* solid Mo(hfac)3, molecular crystal, space group P-3, 6 formula units per primitive cell: r²SCAN-D4//rev-vdW-DF2 (remark: the same calculation in rev-vdW-DF2 missed its lab check on differences between like compounds) static sublimation energy without vibrational contributions 127.2 kJ mol⁻¹, molar enthalpy of sublimation at T = 298 K, taken as the electronic sublimation energy minus 2RT 122.2 kJ mol⁻¹, D4 vdW part of the vibrationless sublimation energy 79.4 kJ mol⁻¹